First-principles data

RPBE gives S migration in bulk Rh (remark: the same calculation in r2SCAN missed its lab check) a S_Rh–V_Rh pair migration barrier of 0.96 eV and a migration barrier of the S interstitial or interstitialcy of 1.74 eV.